Simulation summary

r²SCAN+rVV10 run on tetragonal ZrO2:Sc,V (P42/nmc, 3.12% Sc and 3.12% V relative to all cations), cell and ions relaxed to zero stress, single Zr30ScVO64 SQS cell (remark: this method missed its lab check) finished: relative energy with respect to the ferroelectric Pca2_1 phase = 1.5 meV per formula unit
PBE0-D3(BJ)/SMD//B3LYP-D4 run on GeH(SiH3)2-OH + OH⁻ Ge-O bond-cleavage step in water, on a cluster model of SiGe, 3 additional explicit water molecules, 1 M etchant, associative mechanism (remark: this method missed its lab check) finished: ΔG_RC relative to isolated reactants (T = 25 °C) = 8.2 kJ mol⁻¹, activation free energy ΔG‡ from the isolated reactants to TS1 at 25 °C (H transfer with formation of the Ge-O bond) = 35.6 kJ mol⁻¹, relative Gibbs energy of the intermediate adduct (25 °C, separated reactants taken as zero) = 35.4 kJ mol⁻¹, G_rel of transition state 2 (H transfer and Ge–O bond rupture, 25 °C, zero at the isolated reactants) = 40.9 kJ mol⁻¹, Gibbs free energy change from the separated reactants to the product complex at 25 °C = 7.7 kJ mol⁻¹
r2SCAN run on cubic boron arsenide (space group F-43m), hydrogen in an interstitial position neighboring substitutional silicon on the arsenic site, charge 0, Cs symmetry, local vibrational mode: the 4th highest of 9 finished: ²⁸Si→³⁰Si isotope shift of the harmonic frequency for the defect's Si atom = -4.3 cm^-1
HISS run on SiO2 on Si(001) (model 3), Si dangling bond (backed by three Si, a centre of the Pb family) with As in place of the Si near the interface, 0.9 Å into the Si from interface 1 (remark: one site in one model; shallow levels aren't counted) finished: equilibrium charge state for any Fermi level position in the Si gap = 0.00 e
r²SCAN on HSE06 geometries run on wurtzite gallium nitride (space group P63mc), missing nitrogen atom neighboring substitutional calcium on the gallium site, charge +1, spin 1/2, about Cs symmetry, nucleus: Ga with 3 N at 1.88 to 1.90 Å, with the most spin, mean of 2 alike finished: ⁶⁹Ga quadrupole coupling constant = 74.2 MHz, Voronoi spin population of the atom = 0.179 electrons
r²SCAN+rVV10 run on α-cristobalite SiO2(101) with 4.9 NH2 per nm², etch step (*O)SiF3 + H2O(g) → *OH + SiF3(OH)(g) (H2O breaking the last Si-O back bond; once the site has reacted with 2 HF), 1.63 nm² surface cell (remark: the surface is metastable, as it has a lower form) finished: energy of the highest occupied state of the initial slab, referenced to vacuum = -6.18 eV, lowest unoccupied level of the slab relative to the vacuum level before reaction = -0.70 eV, change in outward dipole moment per cell from the initial surface to the transition state = -0.22 e Å
ωB97M-V/SMD//B3LYP-D4 run on cleavage of the Si-N bond in Si(OH)3-NHSi(NH2)3 (a Si3N4 model cluster) by aqueous F⁻, 3 additional explicit water molecules, 1 M etchant, associative mechanism (remark: this method missed its lab check; the change with temperature is unreliable; ωB97M-V's Si-N barriers are far below those from measured etch rates) finished: ΔG‡(80 °C, largest rise from reactants or any earlier minimum) = 83.6 kJ mol⁻¹, log₁₀(k_TST/s⁻¹) per bond (80 °C, [etchant] = 1 M) = 0.5
r2SCAN run on H diffusion along the coincidence interface of Rh(111) with bcc Ta(110), surface cell ratio 6:5, misorientation 19.5°, Ta strain ε1 = -0.4%, ε2 = -2.4% (remark: this method missed its lab check; an idealized interface; metastable, as the host can rebuild around the defect) finished: energy of H in the substitutional position above its ground-state configuration there = 1.03 eV